Calculated properties

| formula | system | method | remark | C_Q (e²qQ/h) of ¹⁷O [MHz] |
|---|---|---|---|---|
| a-InGaZnO4 (cooling rate 3 K/ps) | O atom (bonded to 1 In, 1 Ga and 1 Zn; 3.10 Å from the defect) at an O vacancy (charge 0; the missing O was bonded to 1 In, 1 Ga and 2 Zn; nearest metals Ga at 1.5 Å, Zn at 1.5 Å, In at 2.2 Å, Zn at 2.5 Å and Zn at 3.6 Å) | LAK on r²SCAN geometries | such values missed their lab check; a learned potential made the glass | 4.15 |